Computed values

Crystal  Symmetry  Case  Theory  Strain energy [meV atom⁻¹]  Average in-plane stress (tensile positive) [GPa]
BiNbTe4  Imma  -0.5% (010) biaxial strain  PET-OMAD-S (machine-learned potential)  0.146  -0.101